First-principles data

formula  symmetry  case  method  remark  result
V8Ru (110) surface  I4/mmm  12.6 Å thick film  MS-PBEl  -  computed bandgap energy 0.00 eV
BaScP2O8  P-3m1  Si(P), 1 of 6 replaced  HLE17  -  average DOS within approximately ±0.4 eV of the Fermi level 0.800 states/eV per atom
Mn3Al8CdSi  Cm  two widely spaced dopants  DFT-HSE06  doubtful: the moment doesn't fit the electron count, so bands are partly filled on this k-mesh  computed ε(lowest unoccupied) − ε(highest occupied) 0.000 eV; total magnetic moment per cell 13.17 Bohr magnetons; largest on-site spin moment 2.970 Bohr magnetons
MgHg2Zn2Te5 (11-20) surface  R3m  4.5 Å thick film  DFT-PBEsol  -  surface energy γ 0.21 J/m²